According to r2SCAN, In1 N6 Sc5 (Cm, no. 8) has a cell volume per atom of 13.7 Å3/atom.
According to PBEsol, ordered Hf0.25Zr0.75O2 (Amm2, no. 38) ((001) biaxial strain, ε = -1%) has a cell volume per atom of 10.9 Å3/atom.
At the PBEsol level, As1 In4 N3 (P-43m, no. 215) shows a cell volume per atom of 18.2 Å3/atom.
At the LDA level, Co1 Ga2 Ru1 (Fm-3m, no. 225) shows a cell volume per atom of 12.3 Å3/atom.
At the PET-OMat-S (machine-learned potential) level, TaRuO4 (Cmmm) shows a cell volume per atom of 11.5 Å3/atom.
At the r2SCAN level, ordered ZnSe0.5Te0.5 (Pm, no. 6) ((001) biaxial strain, ε = -2.25%) shows a cell volume per atom of 24.7 Å3/atom.
At the r2SCAN+rVV10 level, Hf1 S4 Sn1 (P2/m, no. 10) shows a cell volume per atom of 22.9 Å3/atom.
At the r2SCAN level, ordered Hf0.5Ti0.5N (P4/mmm, no. 123) shows a cell volume per atom of 10.6 Å3/atom.
At the PET-OMat-S (machine-learned potential) level, Al3 As1 N1 P1 (P3m1, no. 156) shows a cell volume per atom of 17.9 Å3/atom.
According to BLYP+D3, Au1 I4 In1 (C2/m, no. 12) (under 4 GPa pressure) has a cell volume per atom of 33.1 Å3/atom.
According to r2SCAN+rVV10, Ni1 Ru1 (P4/mmm, no. 123) has a cell volume per atom of 12.0 Å3/atom.
At the PET-OMat-S (machine-learned potential) level, ordered SrTi0.5Hf0.5O3 (P4/mmm, no. 123) (under 1.5 GPa pressure) shows a cell volume per atom of 13.1 Å3/atom.